Calculated properties

We ran RPBE on lattice diffusion of Au in fcc Cu (remark: the same calculation in r2SCAN missed its lab check) and found that its energy of the substitutional Au above the most stable state of Au there is 0.00 eV and its energy of the pair of substitutional Au and a vacancy on Cu sites above the most stable state of Au there is 0.87 eV.